DFT results

At the PBEsol level, MgSc$_{2}$Cu in P4/mmm, #123 shows a modulus of rigidity (Hill average) of 31.60 GPa, a Hill-averaged Young's modulus of 81.25 GPa, a c$_{11}$ of 107.1 GPa, a c$_{12}$ of 39.75 GPa, a c$_{13}$ of 53.27 GPa and a c$_{33}$ of 69.48 GPa.
According to SG4, LaSc$_{2}$Ga$_{2}$ in I4/mmm, #139 has a volume of 23.4 Å3/atom.